1. gas-phase reaction InMeF2 → InF2 + Me: ωB97M-V//PBE0-D3(BJ) (remark: not checked against measurements) bond dissociation enthalpy at 298 K 270.8 kJ/mol, Gibbs energy of reaction at 298 K and 1 bar 225 kJ/mol, Gibbs energy of reaction at 500 K and 1 bar 192 kJ/mol, Gibbs energy of reaction at 700 K and 1 bar 160 kJ/mol
2. the gas-phase reaction CuCl(CO) → CuCl + CO: CCSD(T)//PBE0-D3(BJ) bond dissociation enthalpy at 298 K 180.2 kJ/mol